Calculated properties

compound, symmetry, case, theory, result
ScNbC2, R-3m, biaxially strained by -0.5% in the (0001) plane, vdW-DF-C09, DOS at the Fermi level 0.159 states/eV per atom; average Fermi velocity 5.556 10⁵ m/s
Si3Ge2Sn, P3m1, biaxially strained by +1% in the (0001) plane, WC, V/N 23.4 Å³/atom